DFT results

1. Na3Sr3AsSb2 [P-62m], at 3 GPa: PBEsol (remark: without LO-TO splitting) maximum zone-center phonon frequency (no LO-TO splitting) 225 cm^-1
2. cubic Ra2NaO6Br [Fm-3m], under biaxial strain of -0.5% in the (001) plane: PBEsol (remark: without LO-TO splitting) maximum zone-center phonon frequency (no LO-TO splitting) 629 cm^-1
3. 3R graphite (carbon), +1.12% [1-100]/[11-20] shear strain: BEEF-vdW (remark: without LO-TO splitting) maximum zone-center phonon frequency (no LO-TO splitting) 1570 cm^-1; vs measured: unstrained C (diamond, Fd-3m): highest zone-centre phonon = 1332 cm⁻¹ (single crystal, T2g, Raman)
4. trigonal Ga3InP3Sb [P3m1], under 3 GPa pressure: PET-OMat-S (machine-learned potential) (remark: without LO-TO splitting) maximum zone-center phonon frequency (no LO-TO splitting) 370 cm^-1
5. Ni2ZnSb [Fm-3m]: r²SCAN (remark: without LO-TO splitting) maximum zone-center phonon frequency (no LO-TO splitting) 178 cm^-1
6. tetragonal CuAuSrGe2 [I-4m2]: PBEsol (remark: without LO-TO splitting) maximum zone-center phonon frequency (no LO-TO splitting) 216 cm^-1
7. B4PAs2Sb [R3m]: SevenNet-l3i5 (machine-learned potential) (remark: without LO-TO splitting) maximum zone-center phonon frequency (no LO-TO splitting) 724 cm^-1
8. monoclinic Zn3Cd3Te5Se [Cm]: rVV10 (remark: without LO-TO splitting) maximum zone-center phonon frequency (no LO-TO splitting) 182 cm^-1
9. orthorhombic barium monoaluminate [Ama2], under biaxial strain of -1% in the (001) plane: PBEsol (remark: without LO-TO splitting) maximum zone-center phonon frequency (no LO-TO splitting) 932 cm^-1
10. hexagonal InNi3 [P6_3/mmc]: PET-OMat-S (machine-learned potential) (remark: without LO-TO splitting) maximum zone-center phonon frequency (no LO-TO splitting) 260 cm^-1
11. tetragonal CuV [P4/nmm], under 16 GPa pressure: CHGNet 0.3.0 (machine-learned potential) (remark: without LO-TO splitting) maximum zone-center phonon frequency (no LO-TO splitting) 308 cm^-1
12. cubic Sc6SiGeC2 [Fm-3m], under biaxial strain of -1.6% in the (001) plane: SevenNet-0 (machine-learned potential) (remark: without LO-TO splitting) maximum zone-center phonon frequency (no LO-TO splitting) 632 cm^-1
13. tetragonal Pd2ZrSr [P4/mmm], under biaxial strain of -0.5% in the (001) plane: HSE06 (remark: without LO-TO splitting) maximum zone-center phonon frequency (no LO-TO splitting) 176 cm^-1
14. L12 Pd3Ti, under biaxial strain of +1% in the (001) plane: HSE06 (remark: without LO-TO splitting) maximum zone-center phonon frequency (no LO-TO splitting) 217 cm^-1
15. trigonal TiVSiC3 [P3m1], +1.2% [11-20]/[1-100] shear strain: PET-OMAD-S (machine-learned potential) (remark: without LO-TO splitting) maximum zone-center phonon frequency (no LO-TO splitting) 780 cm^-1
16. hexagonal manganese disilicide [P6_422], lattice fixed to that of VSi2: HSE06 (remark: doubtful; without LO-TO splitting) maximum zone-center phonon frequency (no LO-TO splitting) 416 cm^-1
17. tetragonal Ta2ZrTiGe2 [I4mm]: PBEsol (remark: without LO-TO splitting) maximum zone-center phonon frequency (no LO-TO splitting) 262 cm^-1
18. tetragonal ZnRh2Sc3 [P4/mmm]: HSE06 (remark: without LO-TO splitting) maximum zone-center phonon frequency (no LO-TO splitting) 316 cm^-1
19. dhcp palladium, +0.8% [11-20] uniaxial strain: PBEsol (remark: without LO-TO splitting) maximum zone-center phonon frequency (no LO-TO splitting) 230 cm^-1
20. ilmenite-type ZnSnO3 [R-3], +1.2% uniaxial strain along [0001]: rigid-ion Morse (force field) (remark: without LO-TO splitting) maximum zone-center phonon frequency (no LO-TO splitting) 748 cm^-1
21. orthorhombic NbAu3Se2Te2 [Cmm2]: PBEsol (remark: without LO-TO splitting) maximum zone-center phonon frequency (no LO-TO splitting) 272 cm^-1
22. tetragonal Cu2KSbSe4 [I-42m]: HSE06 (remark: without LO-TO splitting) maximum zone-center phonon frequency (no LO-TO splitting) 254 cm^-1
23. trigonal lithium hexafluorotitanate [P-31m]: r2SCAN+D3(BJ) (remark: without LO-TO splitting) maximum zone-center phonon frequency (no LO-TO splitting) 611 cm^-1
24. trigonal Cd2MgSSe2 [P3m1]: PET-OMat-S (machine-learned potential) (remark: without LO-TO splitting) maximum zone-center phonon frequency (no LO-TO splitting) 261 cm^-1